crystal, system, theory, remark, ¹⁷O QCC (C_Q) [MHz]
a-InGaZnO₄ (cooling rate 270 K/ps), "O atom (bonded to 1 In, 1 Ga and 1 Zn; 3.70 Å from the defect) at interstitial H (charge -1; as a hydroxyl; nearest metals Zn at 2.4 Å, Zn at 2.5 Å, In at 2.7 Å, In at 2.8 Å and Ga at 3.2 Å)", HSE06 on r²SCAN geometries, "such values missed their lab check; a learned potential made the glass; metals trap two of the electrons, and in HSE06 such forms are almost never as stable as charge +1", 4.74